Computed values

a single Ag adatom on Au(111); r2SCAN+rVV10; shortest distance to an Au atom at the transition state of the lowest-barrier hop 2.65 Å; vertical distance above the clean surface's outermost atom at the saddle of the minimum-barrier hop 2.04 Å; Bader charge in the transition state (TS) of the easiest hop 0.26 e; magnitude of the adatom's Hirshfeld spin moment at the transition state of the lowest-barrier hop 0.00 Bohr magnetons